Calculated properties

r²SCAN+rVV10 predicts that the band of the rock of CH2 bonded to C and N (mixed with the rock of CH3 bonded to C; the lower in wavenumber of 2 such; 3 modes per cell) at the reacting site after the step O-H* + Hf(NEtMe)4 → O-Hf(NEtMe)3* + HNEtMe on dimerized Si(100)-(2×1) slab with one Si–OH and one Si–H bond per dimer (all Si–OH on the same side of the row) (lateral cell size 1.2 nm²) (remark: the product may have lower forms) has a harmonic wavenumber (intensity-weighted mean) of 802 cm-1 and a harmonic wavenumber with D in place of H of 591 cm-1.

DFT-HSE06 gives Ge on Si's site next to interstitial H in beta-Si3N4 (P63/m) (charge 0, spin 1/2, about Cs symmetry, nucleus: N with 3 Si at 1.74 Å, 3.61 Å from the atom with the most spin) (remark: this charge is never the stable one) a net p spin on the atom (in its PAW sphere) of 0.010 electrons.